Within HSE06 hybrid DFT, ThLi2K2Se4 (C2/m, no. 12) is found to have a computed minimum direct band gap of 2.94 eV, a computed E_g (with SOC) of 2.86 eV and a computed smallest direct gap including spin–orbit coupling (SOC) of 2.88 eV.
Within GW (G0W0 from r²SCAN), Ba4SrO5 (I4/m) is found to have a computed minimum direct band gap of 4.04 eV, a QP renormalization factor Z_VBM of 0.76, a Z_CBM of 0.84, a computed E_g (with SOC) of 4.01 eV and a computed smallest direct gap including spin–orbit coupling (SOC) of 4.01 eV.
Within HSE06 hybrid DFT, K2ZnZr2F12·6H2O (P21/c) is found to have a computed minimum direct band gap of 7.58 eV and a computed E_g (with SOC) of 7.58 eV.
Within r²SCAN+rVV10, ErGdH2I4 (P-6m2, no. 187) (remark: 4f levels left out) is found to have a computed minimum direct band gap of 2.68 eV.
MnGeTeO6 (P-31c, no. 163) was studied in r²SCAN+U, where its computed minimum direct band gap equals 2.36 eV and its computed E_g (with SOC) equals 2.36 eV.
NpBi2Tl2S6 (C2/m, no. 12) was studied in r²SCAN+rVV10, where its computed minimum direct band gap equals 1.38 eV and its computed E_g (with SOC) equals 1.15 eV.
Within HSE06 hybrid DFT, TlIrCl6 (R-3m) is found to have a computed minimum direct band gap of 2.02 eV, a computed E_g (with SOC) of 1.70 eV and a computed smallest direct gap including spin–orbit coupling (SOC) of 1.70 eV.
Within HSE06 hybrid DFT, K3NaSn2O6 (C2/m) is found to have a computed minimum direct band gap of 4.51 eV, a computed E_g (with SOC) of 4.34 eV and a computed smallest direct gap including spin–orbit coupling (SOC) of 4.51 eV.
CaSnSe2 (P4/nmm) was studied in HSE06 hybrid DFT, where its computed minimum direct band gap equals 0.64 eV, its computed E_g (with SOC) equals 0.57 eV and its computed smallest direct gap including spin–orbit coupling (SOC) equals 0.58 eV.
Sc3WO7 (C2221) was studied in HSE06 hybrid DFT, where its computed minimum direct band gap equals 1.65 eV.
Within HSE06 hybrid DFT, AuCs6H3F2 (C2/m, no. 12) is found to have a computed minimum direct band gap of 2.86 eV, a computed E_g (with SOC) of 2.80 eV and a computed smallest direct gap including spin–orbit coupling (SOC) of 2.80 eV.
AgH2F4 (Fddd, no. 70) was studied in r²SCAN+rVV10, where its computed minimum direct band gap equals 1.28 eV.